Computed values

* ordered GeSe₀.₂₅S₀.₇₅ (No. 2), Cl interstitial, alloy with ordered site occupancies: r²SCAN+rVV10 nearest-neighbour distance d_NN of Cl (neighbour: Ge), charge +1 2.13 Å, nearest-neighbour distance d_NN of Cl (neighbour: Ge), charge -1 2.23 Å